| Crystal | Symmetry | Functional | Remark | Arithmetic mean of the Voigt and Reuss shear moduli [GPa] | Isotropic Young's modulus in the Voigt–Reuss–Hill (VRH) scheme [GPa] | C11 [GPa] | C12 [GPa] | C13 [GPa] | C33 [GPa] |
|---|---|---|---|---|---|---|---|---|---|
| trigonal NiCo2RuSi2 | P3m1, trigonal | r²SCAN | doubtful | 61.65 | 170.1 | 363.1 | 199.6 | 139.8 | 425.9 |